Simulation summary

With transition-state theory on r²SCAN+rVV10, we obtain for the reaction C5H9O2* + H2 → tBuCOOH + H* at a full inhibitor layer of pivalic acid (bound by tBuCOOH → C5H9O2* + ½ H2; 3.8 per nm²) on bare Ru(0001) (1.57 nm² cell, gas at 10 Pa) (remark: this method missed its lab check on layers' densities and losses) a log10 of the reverse rate constant in s⁻¹ (250 °C) of 10.1, a Arrhenius activation energy of desorption of the gaseous product (250 °C) of 1.13 eV, a log10 of the prefactor of desorption of the gaseous product in s⁻¹ (250 °C) of 18.9, a log10 of the rate constant of desorption of the gaseous product in s⁻¹ (250 °C) of 8.1 and a log10 of the reaction probability per collision (250 °C) of -5.3.

With transition-state theory on optB88-vdW//r²SCAN+rVV10, we obtain for the reaction MoF6 → MoF5* + F* at a full inhibitor layer of acetic acid (bound by AcOH → C2H3O2* + ½ H2; 5.6 per nm²) on bare TiN(100) (1.78 nm² cell, gas at 10 Pa) (remark: not checked against measurements; each molecule is taken to wait as the bound ion; from a constrained structure, not a true saddle; other bonds change too; the inhibitors move aside, over an unknown barrier; the top may be a constrained point on the way into the layer; with estimated vibrations) a log10 of the reverse rate constant in s⁻¹ (400 °C) of 1.9.

Calculations on the reaction C4H12NSi* → CH3* + C3H9NSi* at a full inhibitor layer of bis(dimethylamino)dimethylsilane (bound by SiMe2(NMe2)2 → SiC4H12N* + C2H6N*; 1.3 per nm²) on bare W(110) slab (surface cell area 1.48 nm²) with transition-state theory on optB88-vdW//r²SCAN+rVV10 (remark: r2SCAN+rVV10 missed its lab check on layers' densities and losses; the products may lie far above their lowest places; with estimated vibrations) yield a log10 of the reverse rate constant in s⁻¹ (250 °C) of 10.5.

With transition-state theory on r²SCAN+rVV10, we obtain for the reaction [C4H10O3P]H* + HfI4 → [C4H10O3P]HfI3* + HI at a full inhibitor layer of butylphosphonic acid (bound by BuPO3H2 + OH* → PC4H10O3* + H2O; 3.3 per nm²) on a-HfO2 with a surface OH coverage of 6.7 per nm² (1.19 nm² supercell, gas pressure 10 Pa) (remark: not checked against measurements; from a constrained structure, not a true saddle; one patch of a glass that a learned potential made; the top may be a constrained point on the way into the layer; with estimated vibrations) a log10 of the reverse rate constant in s⁻¹ (250 °C) of 6.4.

With transition-state theory on rev-vdW-DF2//r²SCAN+rVV10, we obtain for the reaction Ru(dmpd)2 → C14H21Ru* + H* (by C-H scission; Ru(dmpd)2 = bis(2,4-dimethylpentadienyl)ruthenium) at a full inhibitor layer of butanethiol (bound by BuSH → C4H9S* + ½ H2; 6.1 per nm²), less one molecule per cell, on bare Cu(111) slab (1.48 nm² supercell, gas pressure 10 Pa) (remark: not checked against measurements; a higher saddle may lie on the way; a product has no bond to the surface, and might desorb; a surface atom is drawn up, over an unknown barrier; an unconfirmed saddle; with estimated vibrations) a log10 of the reverse rate constant in s⁻¹ (250 °C) of -2.0.